## Co2ReTe4 (C2/m)
r2SCAN+rVV10 results
heat of formation: 0.08 eV/atom

## Pr2W3O12 (C2/c)
r2SCAN results
E_f(V_O) at the surface: 4.75 eV

## ullmannite-type PdSbTe (1 0 0) surface
RPBE results
RPBE adsorption energy of H: 0.35 eV
RPBE adsorption energy of S: 0.401 eV
difference in energy of adsorption (H minus S) at the GGA-RPBE level: -0.05 eV

## Ba2PdGe3 (0 1 0) surface (Fmmm)
r2SCAN results
WF: 1.31 eV

## Sc3Te2S2 (C2/m)
r2SCAN results
net magnetic moment μ: 0.00 μB/atom

## Nb6PtCu (2 1 0) surface (Pm-3)
r2SCAN results
E_surf: 2.51 J/m²

## V2MoOs (Fm-3m)
r2SCAN results
net magnetic moment μ: 0.00 μB/atom

## CaTcO3 (Pnma)
r2SCAN results
theoretical minimum direct band gap: 1.39 eV